First-principles data

La3YFe4O12 in No. 6 / r²SCAN+U and HSE06 (remark: signs depend on the cell's orientation) / piezoelectric strain coefficient (d11): -2.3 pC/N / piezoelectric strain coefficient (d12): 0.2 pC/N / piezoelectric strain coefficient (d13): 1.8 pC/N / piezoelectric strain coefficient (d15): 0.2 pC/N / piezoelectric strain coefficient (d24): -1.9 pC/N / piezoelectric strain coefficient (d26): -2.3 pC/N
NASICON-type BaZr4(PO4)6 / DFT (r2SCAN) / formation energy: -3.0 eV/atom
monazite-type CaSO4 in P21/c, holes / r²SCAN+SOC (remark: The holes are so heavy that they may hop rather than move in bands, which the calculation assumes) / highest power factor over relaxation time (300 K): 11 ×10¹⁰ W/(m K² s) / highest power factor over relaxation time (600 K): 14 ×10¹⁰ W/(m K² s) / highest power factor over relaxation time (900 K): 14 ×10¹⁰ W/(m K² s)
magnesium boronitride in No. 123 / DFT (r2SCAN) (remark: By 300 K the gap moves by over half of itself, which is too much for a theory of second order) / band gap's slope at 300 K (by vibrations at a fixed lattice): -0.55 meV/K / band gap's zero point shift (by vibrations at a fixed lattice): -407 meV / band gap's shift at 300 K (by vibrations at a fixed lattice): -482 meV